Task: estimate the HSE06 (partly with r²SCAN force constants) + T-matrix and Boltzmann transport result for Sc_Si in 4H-carborundum (P63mc) (4H, Si(k) site, q = -1, defect concentration 1×10²⁰ cm⁻³, free-carrier scattering neglected, directionally averaged) (remark: the same calculation in r2SCAN missed its lab check on dopants that give free carriers; the defect's scattering is probably a little low; from a small supercell, whose images affect the defect strongly).
Answer: κ_L (300 K, defect IFC perturbation only) 254 W/(m K)